- low-cristobalite SiO$_{2}$(101) with 4.9 single silanol groups per square nanometre, reaction O-BiCl2* + Sb(SiMe3)3 → O-BiCl(Sb(SiMe3)2)* + SiMe3Cl (ligand swap with a co-reactant; following O-H* + BiCl3 → O-BiCl2* + HCl; the grafted Bi is bonded to one O of the surface), surface cell area 1.63 nm²: r²SCAN+rVV10 Bader charge of the reacting Bi atom at the transition state 1.42 e, Bader charge of the reacting Cl atom at the transition state -0.72 e, Bader charge of the reacting Sb atom at the transition state -0.45 e, Bader charge of the reacting Si atom at the transition state 2.66 e